Calculated properties

1. monoclinic ordered CuIn<sub>0.5</sub>Ga<sub>0.5</sub>SeTe in C2, (001) biaxial strain, ε = -3%: GGA-PBEsol volume 24.5 Å³ per atom